{"compound": "amorphous gallium zinc oxide with an atomic Ga:Zn ratio of 2:1", "system": "O atom (bonded to 2 Ga and 1 Zn; 2.92 Å from the defect) at an O vacancy (charge 0; the missing O was bonded to 3 Ga; nearest metals Ga at 1.6 Å, Ga at 1.7 Å, Zn at 3.4 Å, Zn at 3.4 Å and Ga at 3.5 Å)", "method": "r²SCAN", "remark": "such values missed their lab check; a learned potential made the glass; includes a lasting rearrangement of the glass; the sign means little, as η is near 1", "C_Q (e²qQ/h) of ¹⁷O [MHz]": -4.36, "quadrupolar asymmetry": 0.94}